1. wurtzite aluminium nitride [P63mc], S on the N site complexed with Ga on the Al site (SN–GaAl), charge 0, spin 1/2, about Cs symmetry, nucleus: N with 4 Al at 1.86 to 1.90 Å, 3.21 Å from the atom with the most spin: DD-PBE0 on HSE06 geometries a_iso(¹⁴N) 23.2 MHz, dipolar hyperfine coupling T of ¹⁴N (A∥ = A_iso + 2T) 1.66 MHz, ¹⁴N nuclear quadrupole coupling constant -0.20 MHz, Voronoi atomic spin population ρ 0.047 electrons